Formula  Symmetry  Case  Functional  Calculated band gap [eV]  measured
Cu2In2STe3  C2  -  PBE+U  0.35  -
(110) zinc-blende SiGe surface  -  H-terminated 7.8 Å slab  HSE06@PBE  1.85  Si0.5Ge0.5 (alloy, amorphous): optical gap = 1.43 eV (film, hydrogenated a-Si,Ge:H, about 50 at.% Ge, magnetron sputtered, Tauc plot)